Calculated properties

Q: What does r²SCAN give for YTaBe2Si2 in P-3m1?
A: The formation energy from the elements is -0.5 eV atom⁻¹.